Computed values

Within DFT-r2SCAN, platinum diffusing by the vacancy mechanism in WC [P6̄m2, no. 187] (on the C sublattice, in a pair with one C vacancy) is found to have a Bader charge on Pt at the saddle point of -0.76 e, a μ(Pt) at the transition state of 0 μ_B, a saddle-point relaxation volume of 16.8 Å^3, a nearest platinum-carbon distance at the transition state of 2.10 Å and a nearest platinum-tungsten distance at the transition state of 2.28 Å.
A surface O atom (bonded to 2 H and Zn; donating 2 H bonds to O; 0.6 Å above the adsorbate-free surface's top heavy atom) beside reacted SiH2Cl2 (split into ClH2Si (on O) and Cl (on Zn)) on hydroxylated wurtzite ZnO(0001) (5.6 bridging OH/nm²) (coverage 0.92 × 10¹⁴ cm⁻²) was studied in r²SCAN ΔSCF on r²SCAN+rVV10 geometries (remark: its lab check passed, but had no case like this; the slab has an unscreened polarization field; the slab's own field lowers the top's lines by roughly 0.2 eV against the substrate's; other products may be lower), where its O 1s core-level binding energy (CLBE, from the surface's pre-adsorption vacuum level, aligned to one measured peak) equals 535.88 eV, its O 1s BE shift from the substrate signal equals 2.60 eV and its initial-state contribution to the O 1s core-level shift relative to the substrate peak equals 0.81 eV.